{"compound": "Ta3AlC2 MAX phase", "system": "Mg dopant on an Al site, 12.5% Mg", "method": "r²SCAN", "density of electronic states g(E) within roughly 0.4 eV on either side of the Fermi level [states/eV per atom]": 0.233}
{"compound": "CoNi2Ga6", "space_group": "P-3m1", "system": "(10-10) face, 13.8 Å film", "method": "HSE", "remark": "doubtful: it includes the strain energy of another functional's geometry", "surface energy σ [J/m^2]": 1.48}